1. BiNiV2O8 (P-3m1, no. 164): r2SCAN+U Bi-site Vzz -24.6 ×10²¹ V/m², asymmetry parameter of the electric field gradient at Bi 0.00, magnitude of CQ(Bi) 251 MHz, max. NQR freq. (Bi) 41.9 MHz, Ni-site Vzz 1.43 ×10²¹ V/m², asymmetry parameter of the electric field gradient at Ni 0.00
2. CaLa3Mg4 (Pmmm, no. 47): DFT-r2SCAN shortest La–Mg distance 3.41 Å, shortest Ca–Mg distance 3.43 Å
3. Tm2Co3Ga9 (Cmcm, no. 63): DFT-r2SCAN volume 15 A^3/atom
4. Sr5Ca7 (Pmm2, no. 25): DFT-r2SCAN electron population outside the atomic regions per formula unit 0.35